Formula	Space group	System	Theory	Remark	Binding energy (positive for attraction) [eV]
copper (Cu)	Fm$\bar{3}$m, no. 225	Si_Cu–Si_Cu defect pair, 108-site supercell, 5.08 Å apart, on lattice sites 5.05 Å apart, sharing 1 host neighbour	r²SCAN	this method missed its lab check on indium's pairs in Cu and Ag; may not be converged with the k-mesh	0.007